DFT results

Q: What does r2SCAN+rVV10 give for interstitial O near the interface of amorphous SiO2 on monolayer MoS2 (0.2 Å into the monolayer MoS2 from interface 1, bonded to 1 S at charge 0, bonded to 1 S at charge -2) (remark: one site in one model; one charge is only metastable; includes a wider rearrangement of the stack; not converged with the cell's size; a charge may be bound only by the small cell; the same calculation in HSE06 missed its lab check)?
A: The Fermi level at the -1/-2 charge-state crossover, relative to the monolayer MoS2 VBM is 2.05 eV.